When an Y<sub>6</sub>C<sub>2</sub>N(20-1) slab (No. 12) is calculated with r2SCAN, the work function Φ is 3.77 eV.